Computed values

Formula	System	Method	Remark	Result
O vacancy near the SiO₂/Si(001) interface (model 2)	0.3 Å into the amorphous SiO2 from interface 1, total charge 0, reaction: Si-Si + H2O → Si-OH + H-Si	r²SCAN	one path at one site in one model; the bonds that change differ from those named; not checked against measurements	forward barrier 0.21 eV; reverse barrier 1.85 eV; reaction energy (final less initial state) -1.64 eV
a Si dangling bond (backed by three C) near the interface of SiO2 on the polar faces of 4H-SiC	0.8 Å into the 4H-SiC from interface 1, the Si face, (0001), of 4H-SiC against SiO2, total charge 0, reaction: Si-H → H in one of that atom's back bonds	HSE06	one path at one site in one model; this method missed its lab check	forward barrier 3.36 eV; reverse barrier 0.23 eV; reaction energy (final less initial state) 3.13 eV
an As dangling bond (backed by one Al, one Ga and one In) near the interface of Al2O3 on As-terminated In0.5Ga0.5As(001)	1.1 Å into the In0.5Ga0.5As from interface 1, the upper As-terminated (001) face of In0.5Ga0.5As against Al2O3, total charge 0, reaction: As• + H2 → As-H + H	LC-ωPBE	one path at one site in one model; the released atom ends up bonded, not free; more than one step, with one saddle converged; not checked against measurements	forward barrier 1.09 eV; reverse barrier 1.68 eV
oxygen vacancy near the a-Al₂O₃/a-InGaZnO₄ interface	0.2 Å into the amorphous InGaZnO4 from interface 1, total charge +2, reaction: H in the O vacancy + H on a nearby anion → the vacancy + H2	HISS	one path at one site in one model; not checked against measurements	forward barrier 1.69 eV; reverse barrier 0.85 eV; reaction energy (final less initial state) 0.84 eV
oxygen vacancy near the a-HfO₂/a-InGa₃Zn₂O₈ interface	2.5 Å into the amorphous InGa3Zn2O8 from interface 1, total charge +1, reaction: H in the O vacancy → the vacancy + H on a nearby anion	HSE06	one path at one site in one model; not checked against measurements	forward barrier 0.78 eV; reverse barrier 0.82 eV; reaction energy (final less initial state) -0.04 eV
oxygen vacancy near the a-Al₂O₃/a-SiO₂ interface	0.6 Å into the amorphous Al2O3 from interface 1, total charge +2, reaction: H in the O vacancy + H on a nearby anion → the vacancy + H2	HSE06	one path at one site in one model; the H2 is bound to the site; not checked against measurements	forward barrier 1.13 eV; reverse barrier 0.19 eV; reaction energy (final less initial state) 0.94 eV
V_O near the a-SiO₂/a-InGaZnO₄ interface, model 2	6.6 Å into the amorphous InGaZnO4 from interface 1, total charge 0, reaction: the O vacancy + H2 → 2 H on its cations	RPBE	one path at one site in one model; not checked against measurements	forward barrier 1.29 eV; reverse barrier 1.56 eV; reaction energy (final less initial state) -0.27 eV
SiO2 on Si0.75Ge0.25(001) strained to Si	Si dangling bond (backed by two Si and one Ge, a model of the Pb1 centre) near the interface, 1.0 Å into the Si0.75Ge0.25 from interface 1, total charge 0, reaction: Si• + HCl → Si-Cl + H	HSE06	one path at one site in one model; a route with other bond changes is lower; not checked against measurements	forward barrier 1.68 eV; reverse barrier 0.39 eV